DFT results

Compound; Symmetry; Case; Functional; Remark; Result
anatase (TiO2); -; scandium incorporated on the titanium sublattice, net spin 0 μB at charge +1 and 1 μB at charge 0; HSE06 hybrid DFT; "the same atoms are lower as another defect; the spin is unsure; may be a broken-symmetry spin state; such values missed their lab check"; "effective phonon energy at charge +1, +1/0 configuration coordinate 38 meV; Franck–Condon shift dFC in charge state 0, from the geometry of charge state +1 1.47 eV; mean number of phonons emitted (Huang–Rhys factor) on relaxing in charge state 0 from the charge +1 geometry 31; effective phonon energy at charge 0, +1/0 configuration coordinate 43 meV; emission linewidth at 0 K for electron capture by the +1 charge state 0.63 eV"
A-La2O3; -; cobalt incorporated on the lanthanum sublattice, net spin 3 μB at charge -1 and 2 μB at charge -2, in a metastable form at charge -1; HISS; "it has rearranged away from the named sites; the carrier changes its orbital on the way; the host also self-traps holes; such barriers missed their lab check, and real ones can be far lower"; "classical hole capture barrier at charge -2 from the configuration coordinate diagram 2.49 eV; Marcus barrier height for hole trapping at the defect with charge -2 1.65 eV"
the reaction 1/3 Ru3(CO)12(g) + Al(CH3)3(g) → RuAl(s) + 3/2 C2H6(g) + 4 CO(g); -; -; rev-vdW-DF2; this method missed its lab check, putting depositions too far uphill; "ΔE_elec of reaction 1.00 eV; reaction free energy at 200 °C with each gas at 1 bar -1.62 eV; reaction free energy at 300 °C with each gas at 1 bar -2.14 eV; reaction free energy at 400 °C with each gas at 1 bar -2.64 eV"
SiO2(101) (α-cristobalite, 4.9 single silanols/nm²); -; "band of the bend of OH bonded to Si (mixed with the Si-O stretch of OH bonded to Si; 2 modes per cell) at the reacting site after the step O-MoCl4* + H2O → O-MoCl3(OH)* + HCl (earlier: MoCl5 binds at O-H and loses Cl as HCl), 1.6 nm² cell"; r2SCAN+rVV10; "such values missed their lab check in r2SCAN+rVV10; the product may have lower forms"; intensity-weighted mean harmonic frequency 1007 1/cm
(0001) surface of β-Si3N4 with NH2 and NH coverages of 6.0 and 6.0 nm⁻²; -; "N atom (in a molecule with no bond to the surface; bonded to C and Mo; one of 2 alike) of intact adsorbed Mo(NtBu)2(NMe2)2, coverage 0.67 per nm²"; r2SCAN ΔSCF on r2SCAN+rVV10 geometries; not checked against measurements; "core-level N 1s binding-energy shift (relative to N bonded to C and Mo in gaseous Mo(NtBu)2(NMe2)2) -0.56 eV; initial-state part of the N 1s shift (relative to N bonded to C and Mo in gaseous Mo(NtBu)2(NMe2)2) 0.14 eV; final-state (screening) part of the N 1s shift (relative to N bonded to C and Mo in gaseous Mo(NtBu)2(NMe2)2) -0.70 eV"
tetragonal TiSrO3; -; cobalt incorporated on the titanium sublattice, charge -1, spin 2, about C1 symmetry, nucleus: O with 1 Co at 1.85 Å, 1 Ti at 2.05 Å and 3 Sr at 2.64 to 2.78 Å, 1.85 Å from the atom with the most spin; r2SCAN on HSE06 geometries; "the ground state is unsure; some of the distortion may be the host's own"; "CQ(¹⁷O) -1.81 MHz; site spin magnetisation (Voronoi-cell integration) 0.311 electrons"
hydroxylated monoclinic ZrO2(-111), with 4.5 bridging OH per nm²; -; "Cl atom (bonded to Zr of the surface; accepting an H bond from O) of reacted HfCp2Cl2 (split into C10H10ClHf (on O) and Cl (on Zr)), coverage 0.75 per nm²"; PBEsol ΔSCF on r2SCAN+rVV10 geometries; "its lab check passed, but had no case like this; other products may be lower"; Cl 2p3/2 core-level binding energy (CLBE, from the surface's pre-adsorption vacuum level, aligned to one measured peak) 202.64 eV
ordered Hf0.5Zr0.5O2; Pc, No. 7; carbon incorporated on the oxygen sublattice complexed with nitrogen incorporated on the oxygen sublattice, polar orthorhombic phase, Hf and Zr in alternate (001) planes, charge 0, spin 1/2, on the O site with 2 Hf and 2 Zr at a mean 2.19 Å and the O site with 2 Hf and 2 Zr at a mean 2.19 Å, about C1 symmetry, nucleus: O with 2 Zr at 2.03 to 2.18 Å and 1 Hf at 2.10 Å, 2.73 Å from the atom with the most spin; HSE06 hybrid DFT; -; "smallest-magnitude principal value of the ¹⁷O hyperfine tensor -4.68 MHz; ¹⁷O HFC principal value Aii (second largest in magnitude) -4.73 MHz; ¹⁷O HFC principal value Aii (greatest in magnitude) -16.9 MHz; core spin-polarisation contribution to A_iso(¹⁷O) 2.99 MHz"
a Si vacancy near the interface of SiO2 on the polar faces of 4H-SiC (model 3); -; 5.8 Å into the 4H-SiC from interface 1, the Si face, (0001), of 4H-SiC against SiO2, at a site bonded to 4 C, Fermi level at the VBM of 4H-SiC, against Si; HISS; "one site in one model; the defect moves or rebonds away from this site; includes a wider rearrangement of the stack; not checked against measurements"; E_form(q = +1) 5.31 eV
isolated Pt adatom at the A step of stepped Co(0001) (square microfacet); -; -; r2SCAN+rVV10; this method missed its lab check on barriers; "upper-terrace diffusion barrier (hopping) 0.136 eV; migration barrier along the step bottom, by hopping 0.548 eV; step-edge crossing barrier for a downward hop, referenced to the adatom at the upper edge 0.835 eV; Ehrlich–Schwoebel barrier for hopping (step-descent saddle energy minus terrace saddle energy) 0.604 eV; energy barrier for an adatom at the upper step edge to descend by exchange with a step-edge atom 0.018 eV; ES barrier for descent by exchange, E_saddle(step) − E_saddle(terrace) -0.213 eV"
amorphous Ga-Zn oxide (Ga:Zn = 1:5); -; "O atom (bonded to 4 Zn; to 5 Zn without the defect; 3.24 Å from the defect) at an O vacancy (charge 0; the missing O was bonded to 1 Ga and 2 Zn; nearest metals Zn at 1.6 Å, Zn at 1.6 Å, Ga at 2.4 Å, Zn at 2.7 Å and Zn at 2.8 Å)"; r2SCAN meta-GGA; "such values missed their lab check; a learned potential made the glass"; "¹⁷O quadrupole coupling C_Q (eQV_zz/h) 4.19 MHz; EFG asymmetry parameter η 0.70"
dissociation of adsorbed RuH2(PF3)4 into adsorbed RuH(PF3)4 and H on CO-precovered Ru(0001) (5.7 CO per nm²); -; 1.59 nm² cell; rev-vdW-DF2; "this method missed its lab check on clean surfaces' barriers; it may split as it lands"; intrinsic activation energy of the surface step, from the adsorbed reactant 0.15 eV